Computed values

Q: What does rev-vdW-DF2 give for Ti(NH)Cl4 adsorbed on N/Ti-terminated TiN(100)?
A: The smallest bond length between Ti of the adsorbate and N of the surface is 2.23 Å, the shortest bond between an Ti atom of the adsorbate and an Ti atom of the surface is 2.97 Å, the smallest bond length between Cl of the adsorbate and Ti of the surface is 2.42 Å, the smallest bond length between N of the adsorbate and Ti of the surface is 1.95 Å, the max. Ti-Cl bond length (adsorbate) is 2.62 Å and the Ti–N bond length in the adsorbate is 1.86 Å.